Computed values

HSE06 gives a (11$\bar{2}$0) slab of ordered In$_{0.5}$Al$_{0.5}$P$_{0.75}$As$_{0.25}$ (space group P3m1, No. 156) (film 10.1 angstroms in thickness) an IP of 5.85 eV.